Ba2SnPbO6 (I4/m) was studied in r2SCAN, where its lattice constant a equals 5.931 Å, its lattice constant c equals 8.484 Å, its density equals 7.751 g/cm³, its mean distance to the nearest neighbour equals 2.223 Å and its shortest distance between two atoms equals 2.064 Å.

Within PBE, CaCO(100) surface (I4mm) (t_film = 9.0 Å) is found to have a work function of 2.60 eV.

Within PET-OMAD-S (machine-learned potential), a neutral Ga interstitial in InGa2As3 (P1) (24-atom cell, from the pure elements) is found to have a formation energy of 1.85 eV.

Within PBEsol, ordered TaW0.5Mo0.5 (Immm) is found to have a lattice constant a of 3.202 Å, a lattice constant b of 4.587 Å, a lattice constant c of 8.955 Å, a density of 16.21 g/cm³, a mean distance to the nearest neighbour of 2.746 Å and a shortest distance between two atoms of 2.740 Å.

A neutral Te-on-Se antisite (site 3 of 3) in Mo2Se3Te (P3m1) (24-atom cell, from the pure elements) was studied in PBE+D3(BJ), where its formation energy equals 0.67 eV.

Ga2AlInO6 (Cm) was studied in PBE, where its density equals 5.399 g/cm³, its mean distance to the nearest neighbour equals 1.875 Å, its lattice constant a equals 12.71 Å, its lattice constant b equals 3.147 Å, its lattice constant c equals 5.939 Å and its β of the conventional cell equals 102.4 °.

ordered Cd0.75Zn0.25S (P3m1) (-2.4% biaxial strain in the (0001) plane, indexed on the ordered cell) was studied in HSE06@PBE, where its calculated widest gap near the Fermi level equals 2.201 eV and its calculated gap between filled and empty levels equals 2.201 eV.

Within PBEsol, ScAlInN3 (Cc) (remark: doubtful: it includes the strain energy of another functional's geometry) is found to have a formation energy of -1.06 eV/atom.

Within PBEsol, a (111)-oriented surface of diamond (carbon) (16.5 Å thick hydrogen-passivated film) is found to have an ionization energy of 3.46 eV.

Within PBEsol, NbSiAs (P4/nmm) is found to have a formation energy of -0.68 eV/atom.

Within r2SCAN, a sheet of ZrSnS4 is found to have an electron affinity of 6.21 eV.

A neutral Se vacancy defect (v_Se) in BaPbSSe (R3m) (28 atoms per supercell) was studied in PBE, where its calculated widest gap near the Fermi level equals 1.077 eV and its calculated gap between filled and empty levels equals 1.077 eV.

Within PBE, CaZn2Sb2(10-11) surface (P-3m1) (t_film = 13.8 Å) is found to have a mean distance to the nearest neighbour of 2.769 Å, a distance between the film's outermost nuclei of 11.12 Å and a shortest distance between two atoms of 2.610 Å.

Within PBEsol, a (0001)-oriented film of lanthanum (about 12 Å thick, with samarium in place of the outermost lanthanum) is found to have a density of states within about 0.2 eV of the Fermi level of 4.995 states/eV per atom, a spin polarisation near the Fermi level of 78.02 % and a largest spin moment on one atom of 5.802 μB.

The (001) surface of beta-SbO2 (C2/c) (9.1 Å film) was studied in PBE+D3(BJ), where its work function equals 5.34 eV.

BiFe2AlO6 (R3) was studied in r2SCAN, where its largest spin moment on one atom equals 3.977 μB.

Within PBEsol, ScTi3N4 (Pm-3m) (remark: doubtful) is found to have a density of states within about 0.4 eV of the Fermi level of 0.388 states/eV per atom.

Within PET-OMAD-S (machine-learned potential), BaLaBi (Imm2) (remark: without LO-TO splitting) is found to have a highest zone-center phonon frequency of 101 cm-1.

Within r2SCAN, diamond-cubic germanium(111) surface (Fd-3m) (6.5 Å thick hydrogen-passivated film) is found to have an ionization energy of 4.79 eV.

A neutral Cu-on-Ge antisite defect (Cu_Ge) (site 1 of 2) in CuAlGe2P4 (I-4) (32-atom cell, μi = μi(pure element)) was studied in PBE, where its formation energy equals 1.27 eV.

Within PBEsol+D3(BJ), AlInI6O18 (P3) (remark: doubtful: it includes the strain energy of another functional's geometry) is found to have an energy of mixing from AlI3O9 and InI3O9 in the P63 structure of 3.061 meV/atom.

A neutral Si vacancy in 2H-SiC (P63mc) (36-atom cell, C-rich) was studied in PET-OMat-S (machine-learned potential), where its formation energy equals 7.08 eV.

Within r2SCAN, a 2D sheet of Zn3CoBr8 is found to have an electron affinity of 5.27 eV.

C replacing N (C_N) (4-fold site) in TiGeN2O (Cm) (doped with 8.33% carbon) was studied in PBEsol, where its lattice constant a equals 5.446 Å, its lattice constant b equals 9.951 Å, its lattice constant c equals 5.386 Å, its mean distance from the doped site to its 4 nearest neighbours equals 2.051 Å and its change in volume per atom equals 1.789 %.